formula, symmetry, expt., method, bulk elastic modulus [GPa]
face-centered cubic Pt, -, bulk modulus = 279 GPa, r²SCAN+rVV10, 286
TiSnSb, No. 70, -, r²SCAN, 91
Mg3MoO6, No. 148, -, r²SCAN, 146
Li2Ni3F8, P4332, -, r²SCAN+U, 55